Computed values

We ran r2SCAN+rVV10 on Na₃NiGe₃ (Cmcm, no. 63) and found that its ωp,max is 4.58 eV and its ωp,max/ωp,mid is 4.7.
In experiments on Li2CN2 (I4/mmm), the density is 1.51 g/cm³ (tetragonal). When Li₂CN₂ (I4/mmm, no. 139) is calculated with r2SCAN+rVV10, the theoretical density is 1.56 g/cc, the energy relative to competing phases is -354 meV atom⁻¹ and the cohesive energy per atom is 4.89 eV atom⁻¹.
We ran a calculation of effective masses (r2SCAN on HSE06's structure, without spin-orbit coupling) on K2Cd2O3 (P21/c) and found that its average hole effective mass is 1.63 m0, its conduction-band density of states effective mass is 0.25 m0, its lightest principal electron mass is 0.24 m0, its largest principal value of the conduction-band effective mass tensor is 0.29 m0, its energy separation to the next conduction band at the CBM is 4.03 eV and its density of states effective mass of holes mdh is 2.11 m0.
When Zn₄Si₄Sb₃As₅ (P1, no. 1) is calculated with r2SCAN, the calculated Eg (direct) is 0.85 eV and the calculated band gap including spin-orbit coupling is 0.75 eV.
When CaLuNi₂P₂ (P6₃/mmc, no. 194) is calculated with r2SCAN, the formation energy from the elements is -1.17 eV atom⁻¹.
When Li2SnSiS4 (Cm) is calculated with r2SCAN+rVV10, the formation energy from the elements is -1.02 eV atom⁻¹.
We ran r2SCAN, of the electrons alone, at long wavelengths on KSn₄(PO₄)₃ (F4̄3c, no. 219) and found that its birefringence magnitude is 0.000 and its refractive index (RI) is 1.871.
We ran PBEsol, at 300 K with vibrations on Tm2AlGe2 (P4/mbm) and found that its atomic volume at 300 K with phonon contributions (PBEsol) is 19.96 Å³ per atom.
When CsMoO₂(AsO₄) (Fddd, no. 70) is calculated with an independent-particle absorption spectrum (r2SCAN, shifted to HSE06's gap), the birefringence at 589 nm is 0.093, the n(589 nm) is 1.91 and the calculated offset of the absorption edge above Eg is 0.27 eV.
We ran r2SCAN+rVV10 on Pt₂SbTe₂ (R3m, no. 160) and found that its transport spin polarisation Pt (negative for minority spin) is 0.0 %, its square root of the Fermi-surface average of v_F² is 5.14 10⁵ m/s, its smallest principal value of the plasma frequency tensor is 2.29 eV, its resistivity–MFP product is 26.7 10⁻¹⁶ Ω m², its ρλ along the best axis is 21.9 10⁻¹⁶ Ω m² and its resistivity × electron MFP, worst axis is 48.2 10⁻¹⁶ Ω m².
We ran r2SCAN+rVV10 on LiSbS₂ (C2/m, no. 12) (remark: without LO-TO splitting) and found that its highest Γ-point phonon frequency is 375 cm^-1.
We ran r2SCAN+rVV10 on HgGa₂Se₂ (P6̄m2, no. 187) and found that its net spin moment is 0.00 μB per atom.
When KCO3 (P-1) is calculated with HSE06, the calculated Eg (direct) is 6.66 eV.
When Y₂IO₆Cl (P2₁2₁2, no. 18) is calculated with r2SCAN, the calculated bandgap energy is 3.30 eV.
When Mg₉Se₈I₂ (P3̄m1, no. 164) is calculated with a fit to the RPA's screening (on r2SCAN's bands), the range-separation parameter μ is 1.22 Å⁻¹.
When AlB2-type LuB2 (P6/mmm) is calculated with isotropic Eliashberg theory in PBEsol, the isotropic Migdal–Eliashberg critical temperature is 0.2 K.
When MgBeSe₂ (I4̄2d, no. 122) is calculated with r2SCAN, the static dielectric constant used in the polaron calculation is 7.6.
We ran r2SCAN+rVV10 on LuHf2Ru3Si3 (Ama2) and found that its volume per atom is 15.7 Å³ per atom.
We ran r2SCAN on MoSiO₄ (P1̄, no. 2) and found that its volume per atom is 9.9 Å³ per atom.
We ran r2SCAN+rVV10 on Sr₄SiAs₄ (I4̄2m, no. 121) and found that its volume per atom is 28.5 Å³ per atom.
When HgIBr (Cmc2₁, no. 36) is calculated with HSE06+D3, the formation energy from the elements is -0.44 eV atom⁻¹.
When Ag₂HgI₄ (I4̄2m, no. 121) is calculated with r2SCAN+rVV10, the formation energy from the elements is -0.29 eV atom⁻¹.
When Li₂HgSnTe₄ (I4̄2m, no. 121) is calculated with r2SCAN+rVV10, the theoretical density is 5.43 g/cc, the energy relative to competing phases is 7 meV atom⁻¹ and the cohesive energy per atom is 2.73 eV atom⁻¹.
We ran phonons alone in PBEsol, at 300 K on RhBe₂ (I4/mmm, no. 139) and found that its electron mean free path at 300 K is 13.2 nm.
When AgBaO2 (P4/mmm) is calculated with r2SCAN+rVV10, the theoretical density is 6.99 g/cc, the energy relative to competing phases is -19 meV atom⁻¹, the cohesive energy per atom is 4.45 eV atom⁻¹ and the N(EF) is 0.15 per eV per atom.
When Ca₂Pd₂Ag (Immm, no. 71) is calculated with r2SCAN, the volume per atom is 21.8 Å³ per atom.
When PbTe (P6₃/mmc, no. 194) (temperature: 600, bands: hse06, doping: 20) is calculated with r2SCAN's bands fitted to HSE06's (with spin-orbit coupling), the bandgap of the input band structure (HSE06 with spin-orbit coupling, negative if the bands overlap) is 0.15 eV.
In the lab, Mo3Be (Pm-3n) shows a density of 8.425 g/cm³ (X-ray density). We ran r2SCAN+rVV10 on Mo₃Be (Pm3̄n, no. 223) and found that its theoretical density is 8.85 g/cc, its cohesive energy per atom is 5.46 eV atom⁻¹ and its N(EF) is 0.755 per eV per atom.
When KIBr₂Cl₂ (I4̄2m, no. 121) is calculated with r2SCAN+rVV10, the calculated bandgap energy is 2.20 eV.
When Mn₂Pd₄As (I4/mmm, no. 139) is calculated with r2SCAN, the square root of the Fermi-surface average of v_F² is 5.37 10⁵ m/s.
When Ca₂HgAs₂ (Cmc2₁, no. 36) is calculated with r2SCAN+rVV10 with independent particles and HSE06's gap, the abs. coeff. (1310 nm) is 0.16 per μm.
We ran r2SCAN+rVV10 on Li₂ZnBr₄ (Pmn2₁, no. 31) and found that its theoretical density is 3.56 g/cc, its energy relative to competing phases is 13 meV atom⁻¹ and its cohesive energy per atom is 2.96 eV atom⁻¹.